crystal	system	theory	remark	result
thermal ALD of NiSi2 on Si-terminated NiSi2(111) from Ni(CH2CHCH2)Cp, then SiHCl3, then H2	doses: 10 Pa for 2 s then 100 Pa for 10 s then 100 Pa for 10 s, with 5 s purges	a mean-field microkinetic model on RPBE//rev-vdW-DF2 (worse than guessing on published processes)	this model missed its lab check; growth from the precursor alone may be false; the model has no sink for the precursor's carbon, so any that stays limits growth; saturation is unsure, as dense layers rebuild the surface; no growth of NiSi2, with solid C favoured; that may be false, as this functional puts deposition too far uphill; not yet steady	net Ni atom uptake per ALD cycle at 200 °C 0.0065 atoms/nm²; net Si atom uptake per ALD cycle at 200 °C 0.00 atoms/nm²; net Ni atom uptake per ALD cycle at 300 °C 0.013 atoms/nm²; net Si atom uptake per ALD cycle at 300 °C 0.00 atoms/nm²; net Ni atom uptake per ALD cycle at 400 °C 0.0089 atoms/nm²; net Si atom uptake per ALD cycle at 400 °C 0.00 atoms/nm²
thermal ALD of Ni2Si on Ni-terminated δ-Ni2Si(100) (axes b < a < c) from Ni(iPr-dad)2, then SiH4, then H2	doses: 10 Pa for 2 s then 100 Pa for 10 s then 100 Pa for 10 s, with 5 s purges, iPr-dad: 1,4-diisopropyl-1,4-diazabutadiene	a mean-field microkinetic model on r2SCAN+rVV10//rev-vdW-DF2 (worse than guessing on published processes)	this model missed its lab check; growth from the precursor alone may be false; the model has no sink for the precursor's carbon, so any that stays limits growth; saturation is unsure, as dense layers rebuild the surface; self-limited growth, off the film's composition; growth that counts as self-limited may still rise with the dose	net Ni atom uptake per ALD cycle at 400 °C 6.5 atoms/nm²; net Si atom uptake per ALD cycle at 400 °C 13 atoms/nm²
thermal atomic layer deposition of NiSi on the Ni/Si-terminated (111) surface of NiSi by sequential exposure to Ni(acac)2 and SiH4	doses: 10 Pa for 2 s then 100 Pa for 10 s, with 5 s purges, acac: acetylacetonate	a mean-field microkinetic model on optB88-vdW//rev-vdW-DF2 (worse than guessing on published processes)	this model missed its lab check; growth from the precursor alone may be false; the model has no sink for the precursor's carbon, so any that stays limits growth; saturation is unsure, as dense layers rebuild the surface; no growth of NiSi, with solid C favoured; that may be false, as this functional puts deposition too far uphill	net Ni atom uptake per ALD cycle at 200 °C 0.00 atoms/nm²; net Si atom uptake per ALD cycle at 200 °C 0.00 atoms/nm²